CoCu (Pmmn), (001) surface, 5.0 Å film
functional: DFT (PBEsol)
surface energy σ: 2.14 J m⁻²

tetragonal LaEuV2O8 (I-4m2, no. 119)
functional: PET-OMat-S (machine-learned potential)
Hill shear modulus: 37.25 GPa
E_VRH: 99.02 GPa
C11: 170.7 GPa
C12: 29.56 GPa
C13: 61.65 GPa
C33: 250.8 GPa

rhombohedral PdAuAl4 (R-3m, no. 166), (11-20) facet, 8.5 Å thin film
functional: DFT (PBE)
surface energy σ: 1.20 J m⁻²

cubic K2PtBr6 (Fm-3m, no. 225), (111) facet, 5.8 Å thin film
functional: HSE06@PBE
EA: 4.47 eV